formula & space group & functional & result \\
\hline
C₃H₅CdCl₃N₂ & C2/c, no. 15 & r2SCAN+rVV10 shifted to the HSE06 gap & refractive index in the long-wavelength limit 1.74; electronic contribution to the dielectric constant 3.02; n(589 nm) 1.76; static electronic birefringence 0.093; refractive-index anisotropy at 589 nm 0.101; Abbe number 39 \\
Bi3 I2 Na1 O4 & Amm2, no. 38 & r2SCAN shifted to the HSE06 gap & refractive index in the long-wavelength limit 2.39; electronic contribution to the dielectric constant 5.70; n(589 nm) 2.53; static electronic birefringence 0.144; refractive-index anisotropy at 589 nm 0.181; Abbe number 12 \\
Br5 I1 Mo1 Rb2 & I4mm, no. 107 & r2SCAN+U+rVV10 shifted to the HSE06 gap & refractive index in the long-wavelength limit 2.07; electronic contribution to the dielectric constant 4.30; n(589 nm) 2.50; static electronic birefringence 0.112; refractive-index anisotropy at 589 nm 0.602; energy at which direct absorption first reaches 1 per micrometre 1.81 eV \\
cesium cobalt bromide (CsCoBr₃) & C2/m, no. 12 & r2SCAN+U+rVV10 shifted to the HSE06 gap & refractive index in the long-wavelength limit 1.78; electronic contribution to the dielectric constant 3.16; n(589 nm) 1.82; static electronic birefringence 0.071; refractive-index anisotropy at 589 nm 0.083; Abbe number 28 \\